Calculated properties

Task: estimate the rev-vdW-DF2//r2SCAN+rVV10 result for N₂H₄ on am-SiO₂ with a surface Si-CH₃ concentration of 4.1×10¹⁴ cm⁻² (intact molecule, surface coverage 0.69 nm^-2) (remark: not checked against measurements; one small patch, and a learned potential made the glass).
Answer: adsorption energy (negative if bound) -0.51 eV